* C20H16O2 (P-1): r²SCAN+rVV10 hole effective mass m_h* at 26° to the [1−1−1] axis 7.0 m₀, hole effective mass m_h* at 5° to the [01−1] axis 11 m₀, hole effective mass at 8° from the a* axis 48 m₀
* Dy2Co12P7 (P-6): r²SCAN DOS(E_F) 0.32 per eV per atom
* La4Mn3Sb8 (I-42m): r²SCAN+rVV10 bulk elastic modulus 58 GPa
* hexagonal Na3Sb (P63/mmc): HSE06 calculated minimum direct band gap 1.04 eV, calculated electronic band gap E_g with SOC included 0.84 eV, calculated minimum direct band gap with spin-orbit coupling 0.84 eV [experiment: band gap = 1.1 eV (α), band gap = 1.1 eV (hexagonal, Na3As type, n-type)]
* Nb3Cr2Ru (P4/mmm): r²SCAN DOS(E_F) 0.47 per eV per atom
* Pd8Zn2P (P4/mmm): r²SCAN real dielectric function ε_1(633 nm) -7.6, imaginary part of the dielectric function at 633 nm 24
* Hf2MoRu5B2 (P4/mbm): r²SCAN N(E_F) including spin-orbit coupling 0.22 per eV per atom
* LiMgCrF6 (P-31c): r²SCAN+U N_v at 300 K 2.7e+21 cm^-3, energy separation to the next valence band of the same spin 0.00 eV, energy spacing ΔE between the α- and β-spin valence-band tops 2.03 eV
* Ti6BiN (R-3m): r²SCAN unscreened Drude plasma frequency ħω_p 2.55 eV, smallest principal value of unscreened ħω_p 2.23 eV, ħω of the lowest plasmon 16.01 eV, solar absorptance of an opaque sample 44 %, daylight transmittance of a 10 nm film 17 %, bandwidth of hyperbolic dispersion 0.00 eV
* Zr2CoBi (P21/m): r²SCAN size of the spin moment per cobalt atom with spin-orbit interaction included 1.18 μ_B
* SrAgW2O8 (P-1): r²SCAN energy separation to the next valence band of the same spin 0.94 eV
* Sr3Pt2Ga9 (Immm): r²SCAN Sr-4d N(E_F) per eV per Sr atom 0.39, Pt-5d N(E_F) per eV per Pt atom 0.22, Ga-4s N(E_F) per eV per Ga atom 0.047, Ga-4p N(E_F) per eV per Ga atom 0.27
* Ti12Al3Sn (Pmmm): r²SCAN minimum Ti–Ti interatomic distance 2.55 Å, distance between the nearest titanium and aluminum atoms 2.84 Å, distance between the nearest titanium and tin atoms 2.91 Å
* Tl2AgIrCl6 (Fm-3m): r²SCAN+rVV10 energy separation ΔE to the next valence band 0.00 eV
* Ag3Au3Sn2 (C2/m): r²SCAN mean Bader charge on silver atoms 0.03 e, mean Bader charge on gold atoms -0.44 e, mean Bader charge on tin atoms 0.61 e
* CaIr4In2Ge4 (I-42m): r²SCAN shifted to the HSE06 gap long-wavelength refractive index 4.33, electronic contribution to the dielectric constant 18.8, refractive index at 589 nm 4.52, birefringence in the long-wavelength limit 0.324, double refraction for 589 nm light 0.235, direct absorption edge (α = 1 μm⁻¹) 0.91 eV